Computed values

We ran LDA on r2SCAN+rVV10 geometries on Si(Zr) substitutional point defect at the 180° domain wall with (010) wall plane in FE orthorhombic Pca2_1 ZrO₂ (sign-flipped tetragonal distortion, zero polar-layer shift, Pbca-like at the wall, q = 0, defect at x = 0, y = 0, z = 0 of the nonpolar parent cell, areal density 1/(54 Å²) on the wall) (remark: not checked against measurements) and found that its binding energy to the wall (positive if they attract) is 0.013 eV and its size of its energy difference between the two domains is 0.000 eV.
When Hf_Al at the 180° (112̄0) domain wall in wurtzite AlN (inversion domain boundary of armchair type, q = +1, areal defect density 1/(107 Å²)) is calculated with PBEsol on r2SCAN+rVV10 geometries (remark: not checked against measurements; uncorrected for its images' field, which can attract the wall), the binding energy to the wall (positive if they attract) is 0.034 eV and the size of its energy difference between the two domains is 0.000 eV.